{"compound": "Pt3S3Te2Se", "system": "2D sheet, in-plane εxx = εyy = -1%", "method": "PET-OMAD-S (machine-learned potential)", "energy relative to the unstrained cell [meV/atom]": 1.732, "mean in-plane stress, positive in tension [N/m]": -0.708}
{"compound": "Sr2HfTiO6", "space_group": "I4/m", "system": "ε_biax = +1% in the (110) plane", "method": "DFT (PBEsol)", "energy relative to the unstrained cell [meV/atom]": 2.852, "mean in-plane stress, positive in tension [GPa]": 3.745}
{"compound": "GeSi5N8", "space_group": "Pm", "system": "uniaxially strained by -2.25% along [001], zero transverse strain", "method": "PET-MAD-S 1.6 (machine-learned potential)", "energy relative to the unstrained cell [meV/atom]": 6.644, "uniaxial stress, positive in tension [GPa]": -8.919}
{"compound": "Mg3SbBi", "space_group": "P3m1", "system": "+1.6% equibiaxial strain in (0001), other strain components zero", "method": "DFT (PBE)", "energy relative to the unstrained cell [meV/atom]": 4.466, "mean in-plane stress, positive in tension [GPa]": 1.492}
{"compound": "γ-AlH3", "system": "ε_[100] = -1%, uniaxial", "method": "RPBE", "energy relative to the unstrained cell [meV/atom]": 0.468, "uniaxial stress, positive in tension [GPa]": -0.799}
{"compound": "Ga3Al2Sb5", "space_group": "R3m", "system": "ε_[1-100] = +1.5%, uniaxial", "method": "DFT-LDA", "energy relative to the unstrained cell [meV/atom]": 1.741, "uniaxial stress, positive in tension [GPa]": 1.320}
{"compound": "In2Ga2AlSb5", "space_group": "Imm2", "system": "ε_biax = +1.5% in the (001) plane", "method": "SevenNet-l3i5 (machine-learned potential)", "energy relative to the unstrained cell [meV/atom]": 2.261, "mean in-plane stress, positive in tension [GPa]": 0.743}
{"compound": "Si2N2O", "space_group": "Cmc21", "system": "ε_biax = -1.5% in the (010) plane", "method": "DFT (PBEsol)", "energy relative to the unstrained cell [meV/atom]": 5.673, "mean in-plane stress, positive in tension [GPa]": -4.810}